DD-PBE0 on HSE06 geometries gives interstitial H neighboring a Ge substitutional on Y (Hᵢ–Ge_Y) in C-type yttrium oxide (charge -1, spin 1/2, on the Y site with 6 O at a mean 2.28 Å, about C1 symmetry, nucleus: H with 1 O at 0.99 Å and 2 Y at 2.65 to 2.75 Å, part of the defect, 2.24 Å from the atom with the most spin) (remark: this charge is never the stable one) an isotropic ¹H hyperfine coupling a of -4.99 MHz, an axial ¹H hyperfine coupling b (A∥ = a + 2b) of 17.0 MHz and a net spin on the atom (in its Voronoi cell) of 0.144 electrons.
DD-PBE0 on HSE06 geometries predicts that interstitial H neighboring a N substitutional on P (Hᵢ–N_P) in 3C-gallium phosphide (charge 0, spin 1/2, about C3v symmetry, nucleus: H with 1 N at 1.04 Å, part of the defect, 2.12 Å from the atom with the most spin) has an isotropic ¹H hyperfine coupling a of -23.8 MHz, an axial ¹H hyperfine coupling b (A∥ = a + 2b) of 23.0 MHz and a net spin on the atom (in its Voronoi cell) of 0.200 electrons.
DD-PBE0 on HSE06 geometries predicts that interstitial H neighboring a Si substitutional on Al (Hᵢ–Si_Al) in θ-alumina in No. 12 (charge +1, spin 1/2, on the Al site with 4 O at a mean 1.77 Å, about C1 symmetry, nucleus: H with 1 O at 1.41 Å, part of the defect and with the most spin) (remark: this charge is never the stable one) has an isotropic ¹H hyperfine coupling a of 743 MHz, an axial ¹H hyperfine coupling b (A∥ = a + 2b) of 14.9 MHz and a net spin on the atom (in its Voronoi cell) of 0.477 electrons.
r2SCAN on HSE06 geometries gives Si on Ge's site next to interstitial H in diamond-cubic Ge in Fd-3m (at the measured lattice, charge 0, spin 1/2, about C3v symmetry, nucleus: H with 1 Si at 1.59 Å and 1 Ge at 1.74 Å, part of the defect, 1.74 Å from the atom with the most spin) (remark: this charge is never the stable one; probably depends on the cell's size) an isotropic ¹H hyperfine coupling a of -49.7 MHz, an axial ¹H hyperfine coupling b (A∥ = a + 2b) of 12.4 MHz and a net spin on the atom (in its Voronoi cell) of 0.078 electrons.
DD-PBE0 on HSE06 geometries gives interstitial H neighboring a Be substitutional on Si (Hᵢ–Be_Si) in 4H-silicon carbide (4H polytype, charge 0, spin 1/2, on the quasi-cubic site of Si, about C1 symmetry, nucleus: H with 1 C at 1.08 Å, part of the defect, 2.45 Å from the atom with the most spin) an isotropic ¹H hyperfine coupling a of 0.26 MHz, an axial ¹H hyperfine coupling b (A∥ = a + 2b) of 1.81 MHz and a net spin on the atom (in its Voronoi cell) of 0.004 electrons.
PBEsol on HSE06 geometries gives interstitial H neighboring a W substitutional on Hf (Hᵢ–W_Hf) in monoclinic hafnium oxide in No. 14 (charge 0, spin 1/2, about C1 symmetry, nucleus: H with 1 W at 1.64 Å, part of the defect, 1.64 Å from the atom with the most spin) an isotropic ¹H hyperfine coupling a of -36.0 MHz, an axial ¹H hyperfine coupling b (A∥ = a + 2b) of 9.39 MHz and a net spin on the atom (in its Voronoi cell) of 0.004 electrons.
PBEsol on HSE06 geometries gives interstitial H neighboring a N substitutional on O (Hᵢ–N_O) in rocksalt magnesium oxide (charge -1, spin 1/2, about Cs symmetry, nucleus: H with 4 Mg at 1.85 to 1.88 Å and 4 O at 1.91 to 1.98 Å, part of the defect and with the most spin) (remark: this charge is never the stable one) an isotropic ¹H hyperfine coupling a of 1043 MHz, an axial ¹H hyperfine coupling b (A∥ = a + 2b) of 1.37 MHz and a net spin on the atom (in its Voronoi cell) of 0.456 electrons.
DD-PBE0 on HSE06 geometries predicts that Y on La's site next to interstitial H in hexagonal La2O3 in P-3m1 (charge 0, spin 1/2, about Cs symmetry, nucleus: H with 6 O at 2.45 to 2.56 Å and 6 La at 2.72 to 2.77 Å, part of the defect and with the most spin) (remark: this charge is never the stable one) has an isotropic ¹H hyperfine coupling a of 1138 MHz, an axial ¹H hyperfine coupling b (A∥ = a + 2b) of 2.35 MHz and a net spin on the atom (in its Voronoi cell) of 0.643 electrons.
PBEsol on HSE06 geometries gives interstitial H neighboring a B substitutional on Ga (Hᵢ–B_Ga) in zincblende gallium arsenide (charge 0, spin 1/2, about C3v symmetry, nucleus: H with 1 B at 1.23 Å, part of the defect, 2.02 Å from the atom with the most spin) an isotropic ¹H hyperfine coupling a of 60.9 MHz, an axial ¹H hyperfine coupling b (A∥ = a + 2b) of 18.3 MHz and a net spin on the atom (in its Voronoi cell) of 0.118 electrons.